Calculated properties

Ti (space group P6/mmm), +1% uniaxial strain along [11-20]
functional: PET-OMAD-S (machine-learned potential)
E_strain: 0.757 meV atom⁻¹
applied uniaxial stress (σ > 0 for tension): 1.547 GPa

IrCo4Al7 (space group Pmmm), ε_biax = +0.5% in the (001) plane
functional: PET-OMat-S (machine-learned potential)
E_strain: 0.806 meV atom⁻¹
average in-plane stress (tensile positive): 1.716 GPa

TiAlNb5Ru7 (space group Amm2), +3% uniaxial deformation along [010]
functional: PBE
E_strain: 9.446 meV atom⁻¹
applied uniaxial stress (σ > 0 for tension): 6.089 GPa

ScIn2AlO6 (space group Cm), ε_biax = +1% in the (010) plane
functional: LDA
E_strain: 2.409 meV atom⁻¹
average in-plane stress (tensile positive): 3.385 GPa

ZnO, sheet, +1.5% biaxial strain in its plane
functional: MACE-MPA-0 (machine-learned potential)
E_strain: 8.672 meV atom⁻¹
mean normal membrane stress (tension positive): 2.151 N/m

MnCoNi6 (space group P4/mmm), +1.6% biaxial strain in the (001) plane
functional: SevenNet-0 (machine-learned potential)
E_strain: 3.092 meV atom⁻¹
average in-plane stress (tensile positive): 2.700 GPa

rock-salt SrTe (space group Fm-3m), -1.5% biaxial strain in the (001) plane
functional: SevenNet-0 (machine-learned potential)
E_strain: 3.828 meV atom⁻¹
average in-plane stress (tensile positive): -1.129 GPa

PbFe2ZrO6 (space group R3), +2% uniaxial deformation along [0001]
functional: SevenNet-0 (machine-learned potential)
E_strain: 2.024 meV atom⁻¹
applied uniaxial stress (σ > 0 for tension): 2.605 GPa